GeSi7 (P1), neutral Ge-on-Si antisite (site 3 of 7), 32-atom cell | PBEsol | theoretical largest Eg near the Fermi energy: 0.463 eV | theoretical HOMO-LUMO gap: 0.463 eV